DFT results

GGA-PBEsol run on SiO2(101) (α-cristobalite, 4.9 single silanols/nm²), band of the bend of OH bonded to Si (mixed with the Si-O stretch of OH bonded to Si; the higher in wavenumber of 2 such; one mode per cell) at the reacting site before the step O-HfCl3* + HCOOH → O-HfCl2(O2CH)* + HCl (earlier: HfCl4 binds at O-H and loses Cl as HCl), in-plane cell area of 1.6 nm² (remark: not checked against measurements; rough, from few k-points) finished: per-cell infrared absorption intensity summed over x and y in the surface plane = 93 km/mol